Simulation summary

Crystal  System  Theory  Remark  Net Ru growth per cycle (100 °C) [atoms/nm²]
thermally driven Ru ALD on the Ru(0001) substrate from the acetylacetonate precursor Ru(acac)2(CO)₂ with subsequent O₂ and final NH₃ doses  doses: 10 Pa for 2 s then 100 Pa for 10 s then 100 Pa for 10 s, with 5 s purges, acac: acetylacetonate  a mean-field microkinetic model on rev-vdW-DF2 (worse than guessing on published processes)  this model missed its lab check; the model has no sink for the precursor's carbon, so any that stays limits growth; self-limited growth  1.1